With LAK on r2SCAN geometries, we obtain for an O atom (bonded to 1 In, 1 Ga and 2 Zn; 2.39 Å from the defect) at an O vacancy holding one H (charge +1; as H on metal; the missing O was bonded to 1 In, 2 Ga and 1 Zn; nearest metals Zn at 2.0 Å, Ga at 2.2 Å, In at 2.3 Å, Zn at 3.3 Å and Ga at 3.4 Å) in am-InGaZnO<sub>4</sub> (remark: such values missed their lab check; a learned potential made the glass; includes a lasting rearrangement of the glass) a quadrupole coupling C_Q of ¹⁷O of 3.45 MHz.

Calculations on an O atom (bonded to 3 Ga; 3.26 Å from the defect) at interstitial H (charge -1; as a hydroxyl; nearest metals Ga at 2.5 Å, Ga at 2.5 Å, Ga at 2.7 Å, Ga at 3.0 Å and Ga at 3.1 Å) in amorphous indium gallium oxide with an atomic In:Ga ratio of 1:5 with HSE06 on r2SCAN geometries (remark: such values missed their lab check; a learned potential made the glass; metals trap two of the electrons, and in HSE06 such forms are almost never as stable as charge +1; includes a lasting rearrangement of the glass) yield a quadrupole coupling C_Q of ¹⁷O of 6.45 MHz.

With r2SCAN meta-GGA, we obtain for an O atom (bonded to 2 Ga and 1 Zn; 2.68 Å from the defect) at interstitial H (charge -1; as H on metal; nearest metals Ga at 1.6 Å, Zn at 2.1 Å, Ga at 2.6 Å, Zn at 2.7 Å and Ga at 3.1 Å) in amorphous indium gallium zinc oxide with an atomic ratio of In:Ga:Zn = 1:1:2 (remark: such values missed their lab check; a learned potential made the glass; usually not the lowest form at this charge) a quadrupole coupling C_Q of ¹⁷O of 5.00 MHz and a field-gradient asymmetry η of 0.23.

With r2SCAN meta-GGA, we obtain for an O atom (bonded to 3 Ga; 3.78 Å from the defect) at interstitial H (charge +1; as a hydroxyl; nearest metals Ga at 2.4 Å, Ga at 2.5 Å, Ga at 3.0 Å, Ga at 3.3 Å and Ga at 3.4 Å) in am-Ga<sub>2</sub>O<sub>3</sub> (remark: such values missed their lab check; a learned potential made the glass) a quadrupole coupling C_Q of ¹⁷O of 4.50 MHz and a field-gradient asymmetry η of 0.64.

With HSE06 on r2SCAN geometries, we obtain for an O atom (bonded to 2 In, 1 Ga and 1 Zn; 3.37 Å from the defect) at an O vacancy holding two H (charge 0; as two H on metals; the missing O was bonded to 1 In, 1 Ga and 1 Zn; nearest metals Ga at 2.2 Å, Zn at 2.2 Å, In at 2.3 Å, Zn at 3.3 Å and Zn at 3.5 Å) in amorphous indium gallium zinc oxide with an atomic ratio of In:Ga:Zn = 1:3:6 (remark: such values missed their lab check; a learned potential made the glass) a quadrupole coupling C_Q of ¹⁷O of 5.30 MHz.

Calculations on an O atom (bonded to 2 In and 1 Ga; 1.55 Å from the defect) at interstitial H (charge -1; as a hydroxyl; nearest metals Ga at 2.4 Å, Ga at 2.4 Å, Ga at 2.6 Å, In at 2.9 Å and In at 3.1 Å) in amorphous indium gallium oxide with an atomic In:Ga ratio of 1:1 with HSE06 on r2SCAN geometries (remark: such values missed their lab check; a learned potential made the glass; it may ionize in a larger cell; metals trap two of the electrons, and in HSE06 such forms are almost never as stable as charge +1; includes a lasting rearrangement of the glass) yield a quadrupole coupling C_Q of ¹⁷O of 4.23 MHz.

With r2SCAN with semicore states, we obtain for an O atom (bonded to 2 In and 1 Ga at 1.85 to 2.05 Å) in amorphous indium gallium zinc oxide with an atomic ratio of In:Ga:Zn = 4:1:1 (no defects, quench #2) (remark: such values missed their lab check; a learned potential made the glass) a quadrupole coupling C_Q of ¹⁷O of 4.45 MHz.

With r2SCAN meta-GGA, we obtain for an O atom (bonded to 1 Ga and 2 Zn; 3.11 Å from the defect) at an O vacancy (charge 0; the missing O was bonded to 2 In and 1 Zn; nearest metals In at 1.3 Å, In at 2.2 Å, Zn at 2.8 Å, Ga at 3.2 Å and In at 3.5 Å) in amorphous In-Ga-Zn oxide (In:Ga:Zn = 3:1:1) (remark: such values missed their lab check; a learned potential made the glass; includes a lasting rearrangement of the glass) a quadrupole coupling C_Q of ¹⁷O of 4.30 MHz and a field-gradient asymmetry η of 0.74.

Calculations on an O atom (bonded to 4 In at 2.06 to 2.41 Å) in am-In<sub>2</sub>O<sub>3</sub> (no defects, quench #1) with r2SCAN with semicore states (remark: such values missed their lab check; a learned potential made the glass) yield a quadrupole coupling C_Q of ¹⁷O of -1.74 MHz.